Computed values

Task: estimate the PET-OMat-S (machine-learned potential) result for CrGaO3 (space group R32) (+2.25% biaxial strain in the (0001) plane).
Answer: strain energy Es 11.67 meV/atom and average in-plane stress (σxx + σyy)/2 (tensile > 0) 8.055 GPa

Task: estimate the PBE result for Sr2NCl (space group R-3m) (-3% biaxial strain in the (0001) plane).
Answer: strain energy Es 15.68 meV/atom and average in-plane stress (σxx + σyy)/2 (tensile > 0) -3.568 GPa

Q: What does PET-OMat-S (machine-learned potential) give for Se4Ti3 (space group C2/m) (+1.5% shear strain between [001] and [010])?
A: The strain energy Es is 0.525 meV/atom and the shear stress is 0.583 GPa.

Task: estimate the PET-OMAD-S (machine-learned potential) result for cubic perovskite RbZnF3 (space group Pm-3m) (-1% biaxial strain in the (110) plane).
Answer: strain energy Es 1.229 meV/atom and average in-plane stress (σxx + σyy)/2 (tensile > 0) -1.437 GPa

Task: estimate the LDA result for a two-dimensional crystal of S2Zr (+1% biaxial strain in its plane).
Answer: strain energy Es 2.255 meV/atom and average in-plane stress (tensile positive) 0.944 N/m

Task: estimate the PET-MAD-S 1.6 (machine-learned potential) result for Ga3Hf5 (space group P63/mcm) (+2.4% biaxial strain in the (0001) plane, other dimensions held).
Answer: strain energy Es 20.17 meV/atom and average in-plane stress (σxx + σyy)/2 (tensile > 0) 6.517 GPa

Q: What does CHGNet 0.3.0 (machine-learned potential) give for GeO8Si2Sn (space group Immm) (+1% uniaxial strain along [100])?
A: The strain energy Es is 1.156 meV/atom and the σ_uniaxial (tensile > 0) is 3.875 GPa.

Q: What does SevenNet-0 (machine-learned potential) give for Cl3Ge2Mg2N3 (space group R3) (+1.2% biaxial strain in the (10-10) plane)?
A: The strain energy Es is 1.736 meV/atom and the average in-plane stress (σxx + σyy)/2 (tensile > 0) is 1.445 GPa.